According to optB88-vdW, a sheet of Hf2ZrS6 has an ionization potential of 6.80 eV.

At the vdW-DF2 level, the (10-10) face of Mg3SeTe2 [P63mc, No. 186] (7.8 Å film) (remark: doubtful: it includes the strain energy of another functional's geometry) shows a surface energy of 0.40 J/m².

According to PBE+D3(BJ), Al2AsP [P4/mmm, No. 123] has a volume of 16.9 Å³ per atom.

At the GGA-PBEsol level, AlScAs2 [R-3m, No. 166] (remark: doubtful: it includes the strain energy of another functional's geometry) shows an energy of formation of -0.77 eV per atom.